crystal; symmetry; case; functional; remark; result
ruthenium; P63/mmc, no. 194; randomly distributed O interstitials, N_defects/N_sites = 3.1/100; PBEsol; -; "root-mean-square displacement of atoms from their ideal lattice positions 0.11 angstrom; largest principal strain against the perfect crystal at equal volume (in any cell, uncertain by up to 2 points) 0.6 %; average CN (interstitial–Ru) 4"
MoAl5; R-3c, no. 167; randomly located molybdenum vacancy defects (V_Mo), 6.2 defects per 100 lattice sites, i.e. 38% of the Mo sublattice; PBEsol; -; "root-mean-square displacement of atoms from their ideal lattice positions 0.07 angstrom; largest principal strain against the perfect crystal at equal volume (in any cell, uncertain by up to 2 points) 0.8 %"
RhAl; Pm-3m; randomly placed interstitial C atoms, 11.8 per 100 lattice sites; PBEsol; "a cell changed shape, which a film might not allow; not fully relaxed"; "root-mean-square displacement of atoms from their ideal lattice positions 0.26 angstrom; largest principal strain against the perfect crystal at equal volume (in any cell, uncertain by up to 2 points) 8.6 %; average CN (interstitial–Al) 2.6; average CN (interstitial–Rh) 3.4"
HfSi; Pnma; randomly placed Si atoms on Hf sites, 6.2 per 100 lattice sites, or 12% of the Hf sites; PBEsol; "many defects may have changed form on relaxing; not fully relaxed"; "root-mean-square displacement of atoms from their ideal lattice positions 0.26 angstrom; largest principal strain against the perfect crystal at equal volume (in any cell, uncertain by up to 2 points) 0.8 %"
iron disilicide; P4/mmm, no. 123; randomly located iron vacancy defects (V_Fe), 6.2 defects per 100 lattice sites, i.e. 19% of the Fe sublattice; PBEsol; -; "root-mean-square displacement of atoms from their ideal lattice positions 0.07 angstrom; largest principal strain against the perfect crystal at equal volume (in any cell, uncertain by up to 2 points) 0.5 %"
rhodium silicide; Pnma, no. 62; randomly located silicon vacancy defects (V_Si), 3.0 defects per 100 lattice sites, i.e. 6% of the Si sublattice; PBEsol; -; "root-mean-square displacement of atoms from their ideal lattice positions 0.06 angstrom; largest principal strain against the perfect crystal at equal volume (in any cell, uncertain by up to 2 points) 2.7 %"
titanium; P63/mmc, no. 194; randomly distributed O interstitials, N_defects/N_sites = 3.1/100; PBEsol; -; "root-mean-square displacement of atoms from their ideal lattice positions 0.02 angstrom; largest principal strain against the perfect crystal at equal volume (in any cell, uncertain by up to 2 points) 0.2 %; average CN (interstitial–Ti) 6"
Al3Ru2; I4/mmm, no. 139; ruthenium atoms randomly occupying aluminum lattice sites, 3.0 defects per 100 lattice sites, i.e. 5% of the Al sublattice; PBEsol; -; "root-mean-square displacement of atoms from their ideal lattice positions 0.05 angstrom; largest principal strain against the perfect crystal at equal volume (in any cell, uncertain by up to 2 points) 1.3 %"
Al3Sc; Pm-3m; randomly placed interstitial O atoms, 2.9 per 100 lattice sites; PBEsol; -; "root-mean-square displacement of atoms from their ideal lattice positions 0.06 angstrom; largest principal strain against the perfect crystal at equal volume (in any cell, uncertain by up to 2 points) 0.1 %; average CN (interstitial–Al) 3; average CN (interstitial–Sc) 1"
titanium carbide; Fm-3m, no. 225; silicon atoms randomly occupying titanium lattice sites, 2.9 defects per 100 lattice sites, i.e. 6% of the Ti sublattice; PBEsol; -; "root-mean-square displacement of atoms from their ideal lattice positions 0.03 angstrom; largest principal strain against the perfect crystal at equal volume (in any cell, uncertain by up to 2 points) 0.1 %"
LuAl2; Fd-3m, no. 227; chemical (antisite) disorder, degree of long-range order η = 0.01, 1 for perfect order, 0 for a random alloy; PBEsol; "the lattice partly rebuilt itself on relaxing; a cell changed shape, which a film might not allow"; "root-mean-square displacement of atoms from their ideal lattice positions 1.3 angstrom; largest principal strain against the perfect crystal at equal volume (in any cell, uncertain by up to 2 points) 6.8 %"
zirconium nitride; Fm-3m, no. 225; oxygen atoms randomly occupying nitrogen lattice sites, 2.9 defects per 100 lattice sites, i.e. 6% of the N sublattice; PBEsol; -; "root-mean-square displacement of atoms from their ideal lattice positions 0.03 angstrom; largest principal strain against the perfect crystal at equal volume (in any cell, uncertain by up to 2 points) 0.3 %"